Computed values

When SrPbRu2O6 (I-42m) (+0.8% biaxial strain in the (100) plane) is calculated with PBE, the c lattice constant is 8.136 angstrom, the mass density is 7.798 g/cm^3, the average nearest-neighbour interatomic distance is 2.127 angstrom, the d_min(Sr–first shell) is 2.585 angstrom, the distance from Sr to its farthest first-shell neighbor is 2.808 angstrom and the (100) out-of-plane strain is -0.795 %. When GeTaCSn (R3m) is calculated with rVV10 (remark: doubtful), the c lattice constant is 26.06 angstrom. When CeLaSb₂Te₂ (P4mm) (-1% uniaxial strain along [100]) is calculated with PBEsol, the c lattice constant is 9.270 angstrom, the mass density is 7.439 g/cm^3, the average nearest-neighbour interatomic distance is 3.144 angstrom, the d_min(Ce–first shell) is 3.169 angstrom, the distance from Ce to its farthest first-shell neighbor is 3.308 angstrom and the average strain perpendicular to the loading direction is 0.328 %. We ran PBEsol on Cu₂CdSnO₄ (P312) (+2% biaxial strain in the (10-10) plane) and found that its c lattice constant is 11.82 angstrom, its mass density is 6.224 g/cm^3, its average nearest-neighbour interatomic distance is 1.925 angstrom, its d_min(O–first shell) is 1.807 angstrom, its distance from O to its farthest first-shell neighbor is 1.880 angstrom and its (10-10) out-of-plane strain is -2.090 %.